When an O atom (bonded to 4 Zn; 2.94 Å from the defect) at an O vacancy (charge +2; the missing O was bonded to 1 In and 3 Zn; nearest metals Zn at 1.9 Å, In at 2.6 Å, Zn at 2.7 Å, Zn at 2.7 Å and Zn at 3.1 Å) in amorphous In-Zn oxide (In:Zn = 1:3) is calculated with r²SCAN (remark: such values missed their lab check; a learned potential made the glass), the C_Q(¹⁷O) is -2.16 MHz and the electric field gradient asymmetry parameter is 0.32. When bis(ethylcyclopentadienyl)ruthenium adsorbed on a full inhibitor layer of aniline (bound by aniline → C6H6N* + ½ H2; 1.9 per nm²) on bare (0001) face of ruthenium (surface cell area 1.57 nm²) is calculated with r2SCAN+rVV10 (remark: not checked against measurements), the molecular adsorption energy (negative if bound) is -1.04 eV.